Computed values

HISS gives orthorhombic ScZrCu10 (Pmmm) a density of states within about 0.4 eV of the Fermi energy of 0.451 states/eV per atom. HSE predicts that a neutral Ag vacancy in BaAgAuS2 (C2/m) (30-atom cell) has a calculated largest energy gap near the Fermi level of 1.815 eV and a calculated HOMO-LUMO gap of 0.000 eV. GGA-PBEsol predicts that a (10-10) film of CrGe (about 12 Å thick, with Pb for the outermost Ge) has an average distance from each atom to its closest neighbor of 2.413 Å, a thickness excluding van der Waals radii of 11.40 Å and a nearest-neighbour distance from a substitution site to the rest of the slab of 2.762 Å. GGA-PBEsol gives the V(Al)⁰ defect (site 1 of 2) in tetragonal TiRu4Al3 (I4/mmm) (32-atom cell, from the pure elements) an energy of formation of 5.13 eV. r²SCAN predicts that tetragonal FeNi2(001) surface (I41/amd) (10.5 Å film) (remark: doubtful) has a spin polarisation in the vicinity of the Fermi level of -52.66 %. r2SCAN+SOC gives monoclinic ordered ScSi1.5Ge1.5 (C2/m) (remark: doubtful: it includes the strain energy of another functional's geometry) a formation enthalpy of -0.35 eV/atom. PBEsol+U predicts that the Sn(Tl) defect in monoclinic Na2TlFeO4 (P2/m) (1 in 4) (remark: doubtful) has a net μ_spin per cell of 0.001 Bohr magnetons and a largest on-site spin moment of 4.065 Bohr magnetons. HISS gives tetragonal LaPdGeN(100) surface (P4/nmm) (5.9 Å film) a calculated bandgap energy of 0.00 eV. vdW-DF-cx gives tetragonal Zr2PtGe2 (P4/mbm) (remark: doubtful: the average over energy may be far from the value at the Fermi level itself, and can even change the other way) a density of states within about 0.4 eV of the Fermi energy of 0.491 states/eV per atom. HSE predicts that monoclinic Ag2HgSiS3Se(010) surface (Cm) (11.8 Å film) has an electron affinity of 4.55 eV. GGA-PBEsol predicts that the V(Ni)⁰ defect (next to 4 Fe, 4 Mn and 4 Ni) in monoclinic MnFe3Ni4 (P2/m) (32-atom cell, from the pure elements) has an energy of formation of 2.38 eV. r²SCAN gives P substituting for F in Sr5Pb3F (Fmmm) (1 in 4) (remark: doubtful: a label or description may not fit the structure that was computed) a mean distance between the dopant and its 4 nearest neighbours of 2.883 Å. HISS gives monoclinic In2GaAlTe4(100) surface (C2) (17.6 Å film) (remark: doubtful: it includes the strain energy of another functional's geometry) a surface energy γ of 0.23 J m-2. evGW0@r2SCAN predicts that the V(Mn)⁰ defect (site 2 of 2) in tetragonal Na2MnSiSe4 (P-4) (32-atom cell) has a calculated largest energy gap near the Fermi level of 2.067 eV. HSE gives the V(Se)⁰ defect (site 6 of 6) in a sheet of PdCo2Ta4Se12 (38-atom cell) an electron affinity of 5.49 eV. SevenNet-0 (machine-learned potential) gives trigonal Y9Al3SO2 (P-3m1) a formation enthalpy of -1.24 eV/atom.